First-principles data

According to RPBE, a single Ru adatom on Co(0001) under 3% of biaxial tension has a dTS(ad–Co), shortest, lowest-barrier hop of 2.32 Å, a height h at the TS of the most favorable hop, above the top atom of the clean surface of 1.78 Å, a Bader charge at the transition state of the lowest-barrier hop of -0.16 e and an abs(ms) of the adatom from Hirshfeld partitioning, saddle point of the lowest-barrier hop of 2.07 μ_B.